First-principles data

Crystal & Space group & Method & Result \\
\hline
Nb2Hf2CN3 & Pmmm & DFT (PBEsol) & energy of formation -1.39 eV per atom \\
AlNi4PdP & P4/mmm & hybrid DFT (HSE06) & density of states within about 0.2 eV of the Fermi level 0.111 states/eV per atom \\